First-principles data

## dissociation of an adsorbed C6 chain into 2 adsorbed CCC fragments on the Mo(110) surface, chain-C6: a chain of bare carbon atoms
harmonic transition-state theory on optB88-vdW//rev-vdW-DF2 results
remark: the same calculation in rev-vdW-DF2 missed its lab check on barriers
log10 k_fwd (s⁻¹) at 200 °C: 0.2
log10 k_fwd (s⁻¹) at 300 °C: 2.5
log10 k_fwd (s⁻¹) at 400 °C: 4.2
log10 of the reverse rate coefficient in s⁻¹ per surface site at 300 °C, for unit coverages of the reacting species: 0.3

## O2Zr [Pca21, No. 29], Na interstitial defect, μ_i = μ_i(pure element) for every species
rev-vdW-DF2 with HSE06 band edges results
remark: a lower state may be missing; not checked against measurements
formation energy (E_F = E_g/2): 2.03 eV
lowest-formation-energy charge state at midgap: 1 e

## SiO2/Si(111) stack, Si atom (bonded to 4 Si at 2.36 to 2.43 Å; 2.6 Å from the defect's centre; 1.5 Å into the Si from the interface) at interstitial H (charge -1; 0.5 Å into the amorphous SiO2 from the interface) in a stack
r²SCAN ΔSCF on HSE06 geometries results
remark: atoms' shifts narrowly missed their lab check; one small model of the interface; the frozen core made Si's shifts 12% too large in test molecules
ΔE_B(Si 2p) relative to the same atom in the defect-free system: -0.90 eV

## Ru(0001) with 1 ML of H in fcc sites, F atom (in C4HF6; bonded to C; F-C 1.31 Å; one of 2 alike) of reacted hexafluorobutadiene (turned into C4HF6 (with H from the slab, on Ru)), adsorption density 0.99 nm⁻²
RPBE ΔSCF on r²SCAN+rVV10 geometries results
remark: its lab check passed, but had no case like this; other products may be lower
binding energy of the F 1s photoemission line (zero at the Fermi level, calibrated using one measured line): 687.56 eV

## the aqueous oxidation of the Ge-Si bond of Ge(SiH3)(OH)2-SiH3 (a cluster model of SiGe) by HO2⁻, 1 further explicit water, etchant at 1 mol/L, multistep oxidation
r²SCAN-D4/SMD//B3LYP-D4 results
remark: this method missed its lab check; with so few waters the separated reactants lie too high, so the etchant seems too reactive; ωB97M-V's barriers for Ge and SiGe are far above those from measured etch rates
Gibbs free energy of activation ΔG‡ at 25 °C for the greatest climb from the reactants or any previously reached minimum: 20.4 kJ mol⁻¹
log10(k_Eyring/s⁻¹) per bond at 25 °C with 1 mol/L etchant: 9.2

## Si(100)-(2×1), with one H on each dimer atom, reaction TiBr4 → TiBr3* + Br* (opening one of the surface's Si-Si bonds), 1.18 nm² cell
rev-vdW-DF2//r²SCAN+rVV10 results
remark: not checked against measurements
ΔE, separated reactants → adsorbed products: 0.46 eV

## zinc-blende GaP [F-43m], Si on P's site
HSE06 results
d_min(Si–Ga), q = 0: 2.35 Å
Si displacement from the ideal lattice site, charge state 0: 0.03 Å

## densified amorphous SiO2, reaction Si-O + HF → Si-F + H-O of one molecule with one Si-O bond, at one 1.65 Å bond picked for a low transition state, with the attacked Si bonded to 4 O, and the leaving O to 2 Si at an angle of 123° to the bond
transition-state theory on r²SCAN+rVV10 results
remark: not checked against measurements; the glass is a bond-switching model; no tunnelling or back reaction
log10(A/s⁻¹) at 25 °C (ZPE term included in A): 13.6
log10 of the rate constant in s⁻¹ from the pre-reaction complex at 400 °C: 8.6
lg r at 400 °C (reaction frequency r per bond in s⁻¹, gas uptake equilibrated at 1 bar): 3.9
log10(A/s⁻¹) at 400 °C (ZPE term included in A): 13.0
log10 of the rate constant in s⁻¹ from the pre-reaction complex at 900 °C: 10.3
lg r at 900 °C (reaction frequency r per bond in s⁻¹, gas uptake equilibrated at 1 bar): 4.8

## fcc Al, vacancy-assisted diffusion of substitutional Si on Al sites, path: the lowest for long-range travel
r²SCAN results
activation barrier for hopping: 0.70 eV

## otherwise H-covered Ge(001)-2×1, reaction Si2H6(g) → SiH3* + SiH3* (dissociative adsorption; SiH3 goes to the Ge atom and SiH3 to the Si atom) at the two atoms of one dimer (bare Ge and bare Si), 2.56 nm² cell
transition-state theory on RPBE//r²SCAN+rVV10 results
remark: r2SCAN+rVV10 missed its lab check on barriers
log10 of the reaction rate per free site in s⁻¹ from the gas at 1 Torr and 300 °C: -5.5
log10 of the reaction rate per free site in s⁻¹ from the gas at 1 Torr and 400 °C: -4.4
log10 of the reaction rate per free site in s⁻¹ from the gas at 1 Torr and 500 °C: -3.6

## α-Al2O3 [R-3c], Pt on Al's site
HSE06 results
remark: spin-orbit coupling matters here, and is left out; less sure for a partly filled d or f shell; a charge may not be stable; the carriers may be the host's own; the host's gap may be too narrow
(+2/+1) level relative to the valence band maximum: 0.10 eV
(+2/+1) level's depth below the conduction band minimum: 8.01 eV

## amorphous InGaZnO4 surface with OH at an areal density of 6.9 nm⁻², surface Ga atom (bonded to 4 O; 2.1 Å below the adsorbate-free surface's top heavy atom) beside reacted GaMe3 (split into C2H6Ga (on O) and CH3 (on Ga)), adsorption density 0.86 nm⁻²
HSE06 ΔSCF on r²SCAN+rVV10 geometries results
remark: its lab check passed, but had no case like this; one small patch, and a learned potential made the glass; the surface is metastable, as it has a lower form; its calibration, in a metal, may not carry over; other products may be lower
E_B(Ga 2p3/2) (adsorbate-free surface E_vac = 0, calibrated to one experimental line): 1122.50 eV